[HSE06] RbIn2NpCl6 (R3): calculated energy band gap = 3.56 eV